{"formula": "Cs2Po", "sg": "Pnma", "xc": "optB86b-vdW", "ρ [g cm⁻³]": 5.19}
{"formula": "HgFe2Se4", "sg": "I-4", "xc": "r2SCAN+rVV10", "ρ [g cm⁻³]": 5.98, "E_coh [eV atom⁻¹]": 3.35}
{"formula": "orthorhombic Ba2CoMnO6", "sg": "Pmma", "xc": "r2SCAN+U", "ρ [g cm⁻³]": 5.97, "energy relative to competing phases [meV atom⁻¹]": 4}
{"formula": "trigonal Cs3W2Cl9", "sg": "P-3m1", "xc": "r2SCAN+U+rVV10", "ρ [g cm⁻³]": 4.51}